Calculated properties

| compound | system | method | remark | result |
|---|---|---|---|---|
| the reaction CHCHCHCHCHO* → CHCHCHCHCO* + H* on Rh(111) | - | rev-vdW-DF2 | - | transition-state C–H bond length for the bond being broken 1.49 angstrom; magnitude of the imaginary frequency at the transition state in the rigid-slab approximation 657 cm-1; net Bader charge on the adsorbate in the activated complex -0.61 e; ZPE correction to E_a,fwd -0.15 eV |
| adsorbed zinc cluster of 6 atoms on the clean Ti-terminated TiN(111) surface | lowest form found, unreacted with the surface | DFT-PBEsol | the same calculation in r2SCAN+rVV10 missed its lab check; includes a change of the slab's own moment; a larger cell may hold a lower, longer shape; the slab's magnetism may be an artefact | energy required to detach a single atom from the cluster onto the bare surface as an isolated adatom 0.42 eV |